First-principles data

Task: estimate the r2SCAN meta-GGA result for a RhCu₃Ga₃(0001) slab (P6₃/m, no. 176) (4.1 Å film).
Answer: surface energy per unit area 1.17 J/m²